DFT results

Formula  Space group  Case  Method  Remark  Result
polar orthorhombic (Pca21) ZrO2 with Mn on 6.25% of the cation sites and compensating vacancies on 3.12% of the O sites  -  stress-free, one quasi-random Zr30Mn2O62 cell, single domain, axis 1 the long one and 3 along the polarization as counted from fluorite  hybrid DFT (HSE06)  not checked against measurements  C11 319 GPa; C22 370 GPa; C33 378 GPa; C23 126 GPa; C13 97 GPa; C12 123 GPa
one adsorbed Ir atom at a B-type step (triangular microfacet) of Ir(111) with an alternating Ir–Ge step edge  -  -  transition-state theory on RPBE with r²SCAN+rVV10's prefactor  the same calculation in r2SCAN+rVV10 missed its lab check on barriers; the adatom is metastable, as it's lower once it enters or rearranges the surface; the added element's arrangement is assumed  step-edge diffusion hop rate per path along the lower side of the step at 25 °C 0.0034 s⁻¹; step-edge diffusion hop rate per path along the lower side of the step at 100 °C 3.3 s⁻¹; step-edge diffusion hop rate per path along the lower side of the step at 250 °C 8700 s⁻¹; step-edge diffusion hop rate per path along the lower side of the step at 400 °C 680000 s⁻¹
cyclo[C(CHCH2)CCCHCH](a) → cyclo[C(CHCH)CCCHCH](a) + H(a) step on a NiSi2(111) slab with Si termination  -  -  RPBE//rev-vdW-DF2  not checked against measurements  reaction energy relative to isolated adsorbed species, without coadsorbate interactions 0.07 eV
gas-phase reaction SbCl3(NHMe2) → SbCl3 + HNMe2  -  -  a collision-limit estimate on ωB97M-V//PBE0-D3(BJ)  not checked against measurements  upper bound on log10(k∞/s⁻¹) at 200 °C 11.8; upper bound on log10(k∞/s⁻¹) at 300 °C 12.9
CuAl2  I4/mcm, tetragonal  solute Ag atoms, Δμ_i ≤ 0 and vacancy E_f ≥ 0 as the only bounds on the rich limits, no limits from other compounds  RPBE on r²SCAN geometries  the same calculation in r2SCAN missed its lab check  equilibrium activation energy for diffusion by the Al vacancy mechanism, relative to its most stable site (Cu-rich limit) 1.44 eV; equilibrium activation energy for diffusion by the Al vacancy mechanism, relative to its most stable site (Al-rich limit) 1.90 eV
Cl loss from SiClI3* to give SiI3* and Cl* on Si-terminated C49-TiSi2(021) (a axis shortest, b axis longest)  -  -  optB88-vdW//rev-vdW-DF2  the same calculation in rev-vdW-DF2 missed its lab check; the path may rise further; only an estimate, as no saddle converged; further bonds break past the saddle  forward activation barrier from the adsorbed reactant 0.21 eV; energy of the activated complex relative to the reactant in the gas phase -0.53 eV
a bilayer of α-In2Se3 (fourfold side up) on α-In2Se3 (fourfold side down) in AbBcA BaCcB stacking  -  at -2% biaxial strain, sites lettered from the bottom, anions in capitals  rev-vdW-DF2  not checked against measurements; a layer's own planes slip at some shifts, so it may keep its form only by symmetry; sensitive to the choice of valence shells  interlayer spacing d (between the facing atomic planes) 2.983 Å
BCl3 adsorbed on GaN(0001), with NH2 on three in four of the top Ga atoms and NH3 on the rest  -  coverage 0.95 per nm², intact  r²SCAN+rVV10  not checked against measurements; the slab has an unscreened polarization field  binding energy to the surface (negative if bound) -0.99 eV